HSE03 run on CdHgTe2(11-20) slab (P3m1), 9.2 Å thick film finished: computed bandgap = 1.68 eV
BLYP run on SrIr2Si2 (P4/nmm), (100) surface, 4.1 Å film finished: WF = 2.77 eV
r2SCAN meta-GGA run on Hf5CN4(110) slab (I4/mmm), 9.0 Å thick film finished: DOS near E_F (about ±0.2 eV) = 0.240 states/eV per atom
r2SCAN meta-GGA run on BaNbAs (P4/nmm), neutral oxygen interstitial (O_i), 24-site supercell, all Δμ = 0 relative to the elemental phases finished: E_f = -4.08 eV
vdW-DF-C09 run on ZnCd2HgTe4 (P-42m) finished: CBM effective mass = 0.03 m₀
GGA-PBEsol run on Ba4Ga (I4/m) finished: ΔE_f = -0.18 eV/atom
GGA-PBEsol run on Zr2TaSnSe8, neutral selenium vacancy (V_Se) (site 4 of 8) in a sheet, 36-atom host supercell finished: DOS near E_F (about ±0.4 eV) = 0.253 states/eV per atom
GGA-PBEsol run on LuWO4Cl (P-1), substitutional tellurium on the chlorine site (Te_Cl), 1 out of 4 finished: substitutional energy = 3.43 eV